DFT results

With DFT-r2SCAN, we obtain for K3SiF7 in P4/mbm an enthalpy of formation of -3.33 eV per atom.

With r2SCAN+rVV10, we obtain for Ca3ZnMn2N4 in P3m1 a mean atomic volume of 13.7 Å3/atom.